When a complex of Hf-site Al and Hf-site Ga in ordered Hf₀.₅Zr₀.₅O₂ in Pc (polar orthorhombic phase, Hf and Zr in alternate (001) planes, charge -1, spin 1/2, about C1 symmetry, nucleus: Al with 6 O at 1.85 to 2.04 Å, part of the defect, 1.85 Å from the atom with the most spin) is calculated with r2SCAN on HSE06 geometries (remark: this charge is never the stable one), the ²⁷Al CQ is -6.08 MHz and the integrated spin magnetization in the atom's Voronoi volume is -0.009 electrons.

When a primary knock-on nitrogen atom in B1 N1 in F-43m (struck atom bonded to 4 B, 29.7 eV transferred, single event, 184 atoms per cell, 0 K, initial momentum ~3° off [110] and 33° off the direction to a bonded atom, N lying 2.5 Å downrange at a lateral offset of 0.1 Å) is calculated with r2SCAN molecular dynamics, the displacement of the primary knock-on atom from its lattice site at 2.78 fs is 0.54 Å, the displacement of the primary knock-on atom from its lattice site at 3.93 fs is 0.73 Å, the displacement of the primary knock-on atom from its lattice site at 5.16 fs is 0.91 Å, the displacement of the primary knock-on atom from its lattice site at 8.14 fs is 1.25 Å, the displacement of the primary knock-on atom from its lattice site at 11.86 fs is 1.58 Å and the displacement of the primary knock-on atom from its lattice site at 17.09 fs is 1.85 Å.

When Al diffusion along the Σ11 (113)[1-10] symmetric tilt grain boundary in bcc Mo is calculated with RPBE (remark: the same calculation in r2SCAN missed its lab check), the Arrhenius activation energy for diffusion along [1-10], including any point-defect formation term is 1.79 eV, the Arrhenius activation energy for diffusion along [33-2], including any point-defect formation term is 2.76 eV, the activation energy difference relative to bulk diffusion, along the easiest direction is -2.19 eV and the Qgb,min − Q_bulk + E_seg is -2.57 eV.

We ran LAK on r2SCAN geometries on heavily doped BAs (F-43m) with 1.56% substitution of As by C ([C] = 5.7×10²⁰ cm⁻³) (neutral dopants in a periodic supercell, undoped r2SCAN lattice parameters, without SOC) (remark: not checked against measurements) and found that its ratio of free-hole concentration to dopant concentration is 1.

When a ferroelectric Pca2_1 Hf₀.₅Zr₀.₅O₂(001) film sandwiched between O-terminated RuO₂(100) electrodes under short-circuit conditions (8 cation planes thick, ordered alloy, rutile RuO2 strained to fit the film, abrupt single-domain model, polarization counted from cubic fluorite, with 1/2 O removed and 1/2 N added for each outermost cation at its top interface, at the top electrode) is calculated with RPBE on r2SCAN+rVV10 geometries (remark: the same calculation in r2SCAN+rVV10 missed its lab check; an electrode reconstructed; sensitive to spin; includes any change in the interface's bonding), the change in electron Schottky barrier height on polarization reversal (P away from minus toward the electrode) is 0.88 eV.

We ran ωB97M-V/SMD//B3LYP-D4 on Si–N bond cleavage in Si(CH₃)(OH)₂-NHSiH₃ (SiCN cluster model) by OH⁻ and N(CH₃)₄⁺ in aqueous solution (1 M pre-complexed etchant, +3 explicit H2O, associative route) (remark: this method missed its lab check; ωB97M-V's Si-N barriers are far below those from measured etch rates) and found that its gas-phase electronic contribution to the activation free energy at 25 °C is -1.3 kJ/mol, its implicit solvation term in ΔG‡ (25 °C) is 63.5 kJ/mol, its contribution of the zero-point energy change to the free energy of activation at 25 °C is -2.0 kJ/mol, its thermal correction to ΔH‡ at 25 °C (ZPE not included) is -6.8 kJ/mol and its entropic contribution (−TΔS‡) to the Gibbs free energy of activation at 25 °C is 16.5 kJ/mol.

We ran r2SCAN+rVV10 on the band of the bend of OH bonded to Hf (one mode per cell) at the reacting site after the step O-H* + O-Hf(OH)3* → (O)2Hf(OH)2* + H2O (earlier: HfCl4 binds at O-H and loses Cl as HCl, then H2O replaces the grafted group's Cl with OH, releasing HCl (three times)) on hydroxylated α-Al2O3(0001), with 15.3 bridging OH per nm² (1.4 nm² cell) (remark: such values missed their lab check in r2SCAN+rVV10; the product may have lower forms) and found that its harmonic vibrational wavenumber ν̃ is 459 cm^-1 and its harmonic wavenumber with deuterium substituted for hydrogen is 342 cm^-1.

When the reaction CoCp(CO)2* → Co(cyclo[CCHCHCHCH])(CO)2* + H* on Co/Si-terminated CoSi(100) precovered with 2.6 N(CH3)2 per nm² (lateral cell area: 1.56 nm²) is calculated with harmonic transition-state theory on r2SCAN+rVV10//rev-vdW-DF2 (remark: the same calculation in rev-vdW-DF2 missed its lab check on clean surfaces' barriers; the energy of spin polarization is rev-vdW-DF2's; an adsorbed state may be short-lived; the slab's lower magnetic state isn't used; may be too fast, as any rise to the separated fragments isn't counted), the log₁₀ of the forward rate constant kf (s⁻¹) at 200 °C is 12.7, the log₁₀ of the forward rate constant kf (s⁻¹) at 300 °C is 12.7 and the log₁₀ of the forward rate constant kf (s⁻¹) at 400 °C is 12.7.

When an O atom (bonded to C and Hf, and to Ru of the surface; one of 2 alike) of intact adsorbed Hf(OtBu)4 on Ru(0001) surface with a 1/4 ML p(2×2) oxygen adlayer in hcp hollow sites (at a coverage of 0.57/nm²) is calculated with PBEsol ΔSCF on r2SCAN+rVV10 geometries (remark: not checked against measurements; a bond of the surface opens), the core-level O 1s binding-energy shift (relative to O bonded to C and Hf in gaseous Hf(OtBu)4, after adding the adsorbate-free surface's work function) is -0.58 eV.

When an N atom (bonded to 2 C and Hf, and to La of the surface; one of 3 alike) of intact adsorbed HfCp(NMe2)3 on clean (0001) surface of hexagonal La₂O₃ (at a coverage of 0.83/nm²) is calculated with r2SCAN ΔSCF on r2SCAN+rVV10 geometries (remark: not checked against measurements), the initial-state contribution to the N 1s core-level binding-energy shift relative to N bonded to 2 C and Hf in gaseous HfCp(NMe2)3, averaged over 3 such atoms is 0.55 eV.

We ran RPBE on rescaled r2SCAN geometries on a freestanding NW (wire axis ∥ [2-1-10], D = 1.91 nm) of Mo1 P1 in P-6m2 (64 atoms per unit cell, composition Mo₃₂P₃₂) (remark: not checked against measurements) and found that its energy per atom relative to the bulk crystal at 0 K is 0.391 eV/atom and its (E − E_bulk)/A at 0 K (A the nominal surface area) is 2.05 J m⁻².

When the reaction Al(N(CH3)2)2(acac)* → Al(N(CH3)2)(acac)* + N(CH3)2* on Al/Ru-terminated RuAl(110) (acac: acetylacetonate) is calculated with optB88-vdW//rev-vdW-DF2 (remark: the same calculation in rev-vdW-DF2 missed its lab check), the activation energy (Ea) relative to the adsorbed reactant state is 0.90 eV and the transition-state energy referenced to the vapour-phase reactant is -1.98 eV.

We ran r2SCAN+rVV10 on hexafluoroacetylacetone (enol) adsorbed on hydroxylated wurtzite ZnO(0001), with 5.6 bridging OH per nm² (undissociated, 0.92 molecules/nm²) (remark: not checked against measurements; the slab has an unscreened polarization field; a bond of the surface opens) and found that its E_slab+ads − E_slab − E_ads,free is -2.50 eV.

We ran TASK on r2SCAN geometries on Pmc21 MgZnO₂ doped with 1.3×10^21 cm^-3 Ta on Mg sites (6.25% substitution) (ordered alloy, periodic array of neutral dopants, at the undoped r2SCAN lattice, site symmetry 1, no spin-orbit coupling) (remark: not checked against measurements; another form is close in energy, and other methods may prefer it; one dopant per cell can't show mixed charge states) and found that its number of conduction electrons per impurity atom is 1.

We ran HSE06 + one-dimensional multiphonon theory on a complex of N-site O and a missing Ga atom in Ga1 N1 (total magnetic moment 1 μB for q = -1 and 0 μB for q = -2) (remark: other routes probably dominate; such values missed their lab check badly, and real capture can be far faster) and found that its electron-capture cross section of the -1 charge state at 300 K, direct multiphonon process is 1.7e-21 cm², its electron-capture cross section of the -1 charge state at 150 K, direct multiphonon process is 2.7e-22 cm², its electron-capture cross section of the -1 charge state at 450 K, direct multiphonon process is 6e-21 cm², its Cn (300 K, direct multiphonon capture, defect charge q = -1 before capture) is 4.6e-14 cm³/s and its activation energy of the electron capture cross-section near 300 K, charge state -1 is 0.08 eV.

When the 24 Ga atoms in amorphous oxide of Ga and Zn in the atomic ratio 1:2 (melt-quench model no. 6, without defects) is calculated with r2SCAN (remark: not checked against measurements; a learned potential made the glass), the width (standard deviation) of the distribution of initial-state 1s shifts over gallium atoms is 0.27 eV, the lowest Ga 1s core-electron binding energy (CEBE) shift from the site average in the initial-state picture is -0.77 eV and the initial-state EB,max − ⟨EB⟩ for the Ga 1s level of these atoms is 0.47 eV.